crystal & symmetry & method & result \\
\hline
Y$_{2}$InCu$_{3}$O$_{6}$ & C2/m, #12 & MACE-MPA-0 (machine-learned potential) & volume 15.5 Å³ per atom \\
MgSn$_{4}$SeTe$_{4}$ & I4mm, #107 & r2SCAN & formation energy -0.41 eV per atom \\
Cd$_{2}$Ge & Fm$\bar{3}$m, #225 & PET-MAD-S 1.6 (machine-learned potential) & shear modulus (Hill average) 14.46 GPa; Young's modulus (Hill average) 39.75 GPa; elastic constant C11 69.30 GPa; elastic constant C12 44.87 GPa; elastic constant C44 16.18 GPa; Poisson's ratio (Hill average) 0.375 \\
MgCd$_{4}$Te$_{5}$ & I$\bar{4}$, #82 & DSH & theoretical band gap 2.22 eV \\